DFT results

Compound & Case & Method & Remark & Reaction energy of the ligand's uptake [eV] \\
\hline
fluorinated ($\bar{1}$11)-oriented slab of monoclinic ZrO$_2$ with 18.0 × 10¹⁴ fluorine atoms per cm² & reaction Zr* + F* + CH3COOH(g) → Zr(CH3COO)* + HF(g) at a top Zr atom (originally bonded to 6 F; already out on the surface, 6.4 Å from its lattice site), with surface reconstruction, 1.33 nm² surface cell & RPBE//r2SCAN+rVV10 & not checked against measurements; the surface has many rebuilt forms, and lower ones may exist; the surface is metastable, as it has a lower form & 0.63 \\
β-ZrF4(-111) & reaction ZrH2* + F* + H2(g) → ZrH3* + HF(g) at a top Zr atom (originally bonded to 6 F), 1.80 nm² cell & RPBE//r2SCAN+rVV10 & not checked against measurements & 1.73 \\